First-principles data

## bare, unpassivated (110) RuAl, surface Ru atom (bonded to 6 Al and 4 Ru, and to I of the adsorbate; level with the adsorbate-free surface's top heavy atom; one of 4 alike) beside intact adsorbed TiI4, coverage 1.00 per nm²
r²SCAN+rVV10 results
remark: partly dissociated, with a bond stretched by over 18%; at best metastable, as a reacted form is lower
shortest bond length Ru-Al: 2.52 Å
longest bond length Ru-Al: 2.62 Å
shortest bond length Ru-Ru: 2.94 Å
longest bond length Ru-Ru: 3.03 Å
bond length Ru-I (to the adsorbate): 2.66 Å